Calculations on CaFeCoGe2 (I-4m2) with r2SCAN yield a magnetization M of 0.00 μB per atom. Calculations on Zr4Mn7Ge6 (Im-3m) with r2SCAN yield an interband imaginary permittivity ε″ at 0.5 eV of 68, an interband imaginary permittivity ε″ at 0.75 eV of 46, an interband imaginary permittivity ε″ at 1 eV of 36, an interband imaginary permittivity ε″ at 1.25 eV of 29, an interband imaginary permittivity ε″ at 1.5 eV of 27 and an interband imaginary permittivity ε″ at 2 eV of 18. Calculations on MgNi2In (P63/mmc) with r2SCAN yield a real relative permittivity (n² − k²) at 633 nm of -4.7 and an ε″(633 nm) of 12. With r²SCAN+rVV10, we obtain for Fr6OTe2 (P-3m1) a distance to the convex hull of 0.0 meV/atom, a volumetric mass density of 6.76 g/cm^3 and a formation energy with SOC of -1.205 eV per atom. With r2SCAN, we obtain for TiNiCu2 (F-43m) a number of 3d electrons per titanium atom in filled states of 3.0, an occupied Ti 3d band centre relative to EF of -2.31 eV, a number of 3d electrons per nickel atom in filled states of 8.9, an occupied Ni 3d band centre relative to EF of -2.01 eV, a number of 3d electrons per copper atom in filled states of 9.7 and an occupied Cu 3d band centre relative to EF of -3.35 eV. With r2SCAN, we obtain for Cs2PuO2F4 (C2/m) a distance to the convex hull of 0.0 meV/atom, a cohesive energy of the solid of 4.64 eV per atom, a volumetric mass density of 5.64 g/cm^3 and a formation energy with SOC of -3.148 eV per atom. Calculations on RbY(SeO4)2 (P-3) with r2SCAN yield a mean atoms-in-molecules (AIM) basin volume for Rb of 27.8 Å^3, a mean atoms-in-molecules (AIM) basin volume for Y of 12.6 Å^3, a mean atoms-in-molecules (AIM) basin volume for Se of 8.5 Å^3 and a mean atoms-in-molecules (AIM) basin volume for O of 18.6 Å^3. Calculations on Ti2Pd3Cu (P4mm) with r2SCAN yield an absorption cross section per unit volume of a small sphere in water from 400 to 700 nm of 8.7 μm²/μm³ and an absorption cross section per unit volume of a small sphere in water from 700 to 1350 nm of 5.4 μm²/μm³.